DFT results

Compound & Case & Method & Remark & Residual Al vacancy count & Residual F vacancy count & Number of displaced atoms remaining (interstitial, off-site or antisite) & Number of replacement atoms (excluding antisites) & Final displacement of the primary knock-on atom [Å] \\
\hline
AlF$_3$ & recoil event initiated on the fluorine sublattice, α-AlF3 structure, bonded to 2 Al, 176-atom cell at 0 K, kicked along [-0.81 -0.19 1 0.1], 79° from pointing at a bonded neighbour, on a line that passes 0.8 Å from the F atom 3.3 Å ahead, one trajectory after a recoil of 35.7 eV & r²SCAN molecular dynamics & may depend on the cell's size, as an interstitial ended nearer an image of its vacancy & 0.00 & 1 & 1 & 3 & 3.4 \\